Q: What does PET-MAD-S 1.6+D3(BJ) (machine-learned potential) give for monoclinic Ta3Nb3As3Sb2P (C2) ((001)-plane biaxial strain: -2.25%, cell clamped out of plane) (remark: without LO-TO splitting)?
A: The highest phonon wavenumber at q = 0 (without LO–TO splitting) is 365 cm⁻¹.

Task: estimate the EAM (force field) result for MoPt5 (Cmmm) (remark: without LO-TO splitting).
Answer: highest phonon wavenumber at q = 0 (without LO–TO splitting) 177 cm⁻¹

Q: What does r2SCAN meta-GGA give for trigonal PbAg2S2 (P-3m1) (remark: without LO-TO splitting)?
A: The highest phonon wavenumber at q = 0 (without LO–TO splitting) is 247 cm⁻¹.

Task: estimate the MACE-MPA-0 (machine-learned potential) result for tetragonal ScTiP (P4/nmm) (remark: without LO-TO splitting).
Answer: highest phonon wavenumber at q = 0 (without LO–TO splitting) 345 cm⁻¹